First-principles data

Within HSE06@PBE, ordered Mg0.5Zn0.5O (space group No. 156) (under biaxial strain of +2% in the (11-20) plane) is found to have a computed E_gap of 3.4 eV. Experimentally, Mg0.5Zn0.5O (alloy) has a band gap of 4.5 eV (film, metastable solid solution).
zinc blende BeS (+0.75% strain applied along the [001] axis) was studied in HSE06@PBE, where its computed E_gap equals 4.1 eV. Experimentally, unstrained BeS (F-43m) has a band gap of 5.5 eV.
Within rVV10, CuInO (space group No. 28) is found to have a cell length a of 6.593 Å, a b of 3.839 Å, a lattice parameter c of 8.705 Å, a calculated density of 5.860 g cm⁻³ and a mean NN distance of 1.994 Å.
ordered Cd0.75Zn0.25S (space group No. 8) (+1.2% strain applied along the [100] axis) was studied in r2SCAN, where its first-shell Cd bond distance (max.) equals 2.577 Å and its average lateral strain equals -0.428 %.
Within PBEsol, Cu3Al4 (space group C2/m) is found to have a calculated density of 5.194 g cm⁻³, a mean NN distance of 2.604 Å, a cell length a of 8.648 Å, a b of 3.698 Å, a lattice parameter c of 6.021 Å and a conventional unit cell angle β of 97.53 °.
Within MACE-MPA-0 (machine-learned potential), Nb2CaPbO6 (space group No. 123) is found to have a G_Hill of 50.70 GPa, a Young's modulus E in the Hill approximation of 138.4 GPa, an elastic constant C11 of 306.6 GPa, an elastic constant C12 of 115.3 GPa, an elastic constant C13 of 101.9 GPa and an elastic constant C33 of 293.4 GPa.
Within PBE0@PBE, a sheet of Ga2SeS is found to have a computed minimum direct band gap of 3.636 eV.
ordered GaTe0.5Se0.5 (space group No. 160) (under biaxial strain of -3.6% in the (0001) plane) was studied in PET-OMAD-S+D3(BJ) (machine-learned potential), where its atomic volume equals 24 Å³ per atom.
Within PBEsol, Pt4MoTi (space group No. 216) is found to have a calculated density of 16.03 g cm⁻³, a mean NN distance of 2.712 Å, a cell length a of 7.261 Å and a ⟨d⟩ from the Pt site to its 6 NNs of 2.567 Å.
Within PBE, Mn8La6Mg15C (space group No. 225) is found to have an atomic volume of 23 Å³ per atom.
GeBr4 (space group P21/c) (+3% biaxial strain in the (001) plane) was studied in CHGNet 0.3.0+D3(BJ) (machine-learned potential), where its strain energy per atom equals 1.796 meV atom⁻¹ and its average in-plane stress (tensile positive) equals 0.261 GPa.
InSc2YN4 (space group No. 166) was studied in r2SCAN, where its hole conductivity effective mass (directional harmonic mean) equals 0.421 m0.
NaMoCs2F6 (space group No. 225) was studied in r2SCAN, where its enthalpy of formation equals -2.9 eV atom⁻¹.
NiCd2MgO4 (space group No. 156) was studied in r2SCAN, where its atomic volume equals 14 Å³ per atom.
Mn4MgS6 (space group No. 148) was studied in r2SCAN, where its atomic volume equals 18 Å³ per atom.
Within HSE06@PBE, WTeO6 (space group No. 127) is found to have a computed minimum direct band gap of 1.996 eV.
AlGaNP (space group No. 156) was studied in PET-OMat-S (machine-learned potential), where its elastic constant C44 equals 42.76 GPa, its ν (Hill average) equals 0.273, its estimated Vickers hardness (empirical correlation) equals 7.960 GPa, its aggregate compressional wave velocity VP equals 6.763 km s⁻¹, its vt (polycrystal) equals 3.778 km s⁻¹ and its Debye temperature ΘD from the average sound velocity equals 497.7 K.
NiAs-type CrSb (under biaxial strain of +3.6% in the (10-10) plane, other dimensions fixed) was studied in SCAN, where its D(E) averaged from about 0.2 eV below to about 0.2 eV above EF equals 0.467 states/eV per atom, its mean carrier speed at the Fermi energy equals 4.514 10⁵ m/s, its DOS spin polarization near EF equals 73.67 % and its maximum local spin moment equals 3.296 μ_B. Experiment gives unstrained CrSb (P63/mmc) an ordered moment of 2.7 μB (for Cr, 298 K, neutron diffraction).
Within r2SCAN, a sheet of ZrSnS2Se2 is found to have an ionization potential (IP) of 6.5 eV.
LaZnSbS (space group P4/nmm) was studied in SevenNet-l3i5 (machine-learned potential) (remark: doubtful: it relaxed to a cell whose proportions differ from the given one's by over 8%), where its elastic constant C44 equals 5.99 GPa, its ν (Hill average) equals 0.437, its aggregate compressional wave velocity VP equals 3.240 km s⁻¹, its vt (polycrystal) equals 1.082 km s⁻¹ and its Debye temperature ΘD from the average sound velocity equals 125.3 K.
Within revPBE, BN (space group F-43m) (at 1.5 GPa) is found to have a hole conductivity effective mass (directional harmonic mean) of 0.525 m0.
Within SevenNet-l3i5 (machine-learned potential), NbZrPb2O6 (space group No. 123) is found to have a softest optical mode frequency at q = 0 (negative if unstable) of -105.3 cm⁻¹.
TiZrPb2O6 (space group No. 107) was studied in r2SCAN+rVV10, where its computed E_gap equals 2.6 eV.
Within PBEsol, Ti3SrBa2O9 (space group No. 8) (under biaxial strain of +2.25% in the (001) plane) is found to have an atomic volume of 13 Å³ per atom.